r²SCAN+D3(BJ)-ATM predicts that delafossite YCuO2 (R-3m) has a calculated widest gap in the density of states around EF of 2.918 eV and a calculated electronic gap between occupied and empty levels of 2.918 eV. In experiments on YCuO2 (phase not stated), the optical gap is 3.5 eV.
DFT (PBEsol) predicts that SrMg5 (P6/mmm) has a N(E) within ~0.4 eV of EF of 0.592 states/eV per atom.
r2SCAN meta-GGA gives K2MnI6 (No. 225) a density of 4.194 g/cc, a ⟨dNN⟩ of 2.997 Å, an a-axis lattice constant of 11.23 Å and an average distance from I to the nearest atom of 2.719 Å.
DSH predicts that BaAg2SiSTe3 (No. 1) has a calculated widest gap in the density of states around EF of 1.424 eV and a calculated electronic gap between occupied and empty levels of 1.424 eV.
PET-OMAD-S (machine-learned potential) gives Hf8AlGa3S2 (No. 1) a formation energy per atom of -0.77 eV atom⁻¹.
DFT (PBEsol) gives Ta2RuAl3 (P63/mmc) a N(E) within ~0.4 eV of EF of 0.642 states/eV per atom.
BEEF-vdW predicts that Ir3Co (No. 44) has a N(E) within ~0.2 eV of EF of 1.022 states/eV per atom, an avg. Fermi velocity vF of 3.766 10⁵ m/s, a DOS spin polarization near EF of -4.62 % and a highest spin moment of any atom of 1.857 μ_B.
HISS gives a ScVO3(11-20) slab (No. 148) (5.1 Å slab) a net magnetization of 0.40 Bohr magnetons per atom.
HSE06 hybrid DFT predicts that a neutral Pd-on-Cu antisite (site 2 of 2) in Cu2PdSn (Pmn21) (32-atom cell) has a N(E) within ~0.4 eV of EF of 0.281 states/eV per atom.
PET-OMat-S (machine-learned potential) gives Pt4NiAu (P4/mmm) a formation energy per atom of -0.03 eV atom⁻¹.
DFT (PBEsol) predicts that Cu2ZrS3 (C2/m) has an electron band mass of 0.80 m_e.
r2SCAN meta-GGA gives the point defect Sb_Nb in palmierite-type Ba3Nb2O8 (No. 166) (1-in-4 replacement) an a-axis lattice constant of 6.064 Å, a length of lattice vector c of 21.39 Å, an average distance from the impurity site to the 4 nearest atoms of 1.878 Å and a ΔV_atom/V_atom of 0.209 %.
DFT (PBEsol) gives the point defect Ni_Ge (6-fold site) in monoclinic CaGe2O5 (1-in-8 replacement) a substitutional energy of 3.86 eV.
HSE06 hybrid DFT gives a neutral Cu vacancy (10-fold site) in MgCuAs (P3m1) (54-atom cell, from the pure elements) (remark: doubtful: it includes the strain energy of another functional's geometry) a formation energy E_f of -0.19 eV.
r2SCAN meta-GGA gives Sr3Cd4La (P4/mmm) an a-axis lattice constant of 4.006 Å, a length of lattice vector c of 16.06 Å, a density of 5.486 g/cc, a ⟨dNN⟩ of 3.448 Å and a Cd–neighbour distance averaged over the 8 closest atoms of 3.473 Å.
HSE06 hybrid DFT predicts that Ir2O2F3 (No. 15) has a N(E) within ~0.4 eV of EF of 0.291 states/eV per atom.